Simulation summary

Q: What does r2SCAN+rVV10 give for a free-standing (112) film of 8 cation layers cut from tetragonal (P42/nmc) HfO2 (indexed on a 3.6 × 3.6 × 5.2 Å cell, at -3% biaxial strain, bare) (remark: not checked against measurements; it may have no barrier to the lower form; only metastable)?
A: The average metal–oxygen bond distance for surface O bonded to 2 cations is 2.04 angstrom, the mean Bader charge qB of μ_2-O at the surface is -1.26 e, the average metal–oxygen bond distance for surface O bonded to 3 cations is 2.12 angstrom and the mean Bader charge qB of μ_3-O at the surface is -1.30 e.

Q: What does r2SCAN+rVV10 give for a free-standing GeO₂(100) thin film (rutile, P42/mnm, 6 cation layers) (nothing adsorbed on either face) (remark: not checked against measurements)?
A: The average metal–oxygen bond distance for surface O bonded to 2 cations is 1.81 angstrom, the mean Bader charge qB of μ_2-O at the surface is -1.17 e, the average metal–oxygen bond distance for surface O bonded to 3 cations is 1.93 angstrom and the mean Bader charge qB of μ_3-O at the surface is -1.27 e.

Task: estimate the r2SCAN+rVV10 result for an unsupported 8-cation-layer ZrO₂ (111) slab cleaved from the monoclinic P21/c phase (lateral cell dimensions optimized, as-cut areas used, no adsorbates) (remark: not checked against measurements).
Answer: average metal–oxygen bond distance for surface O bonded to 2 cations 2.00 angstrom, mean Bader charge qB of μ_2-O at the surface -1.26 e, average metal–oxygen bond distance for surface O bonded to 3 cations 2.15 angstrom, mean Bader charge qB of μ_3-O at the surface -1.34 e, average metal–oxygen bond distance for surface O bonded to 4 cations 2.21 angstrom and mean Bader charge qB of μ_4-O at the surface -1.35 e

Q: What does r2SCAN+rVV10 give for a free-standing Hf₀.₅Zr₀.₅O₂ slab (parent phase: polar orthorhombic Pca21, orientation: (111), cation layers: 5) (c is the polar axis, cation planes alternate between Hf and Zr, added ion pairs (H⁺ on the negative surface, OH⁻ on the positive), 3 per 1×2 cell of 91 Å²) (remark: not checked against measurements)?
A: The average bond length of 2-fold coordinated O at the positive polar surface is 2.03 angstrom, the average Bader charge of 2-fold coordinated O on the positive polar surface is -1.28 e, the average bond length of 3-fold coordinated O at the positive polar surface is 2.18 angstrom, the average Bader charge of 3-fold coordinated O on the positive polar surface is -1.33 e, the average bond length of 4-fold coordinated O at the positive polar surface is 2.18 angstrom and the average Bader charge of 4-fold coordinated O on the positive polar surface is -1.34 e.